orthorhombic Nb2Tl5S4Cl9 [#71], point defect Pb_Tl (6-fold site), 1 out of 10 by r²SCAN → substitution energy 1.03 eV
CsHS2O7 [P-1], P substituting for O (site 7 of 7), 1 in 28 by r²SCAN → substitution energy 3.63 eV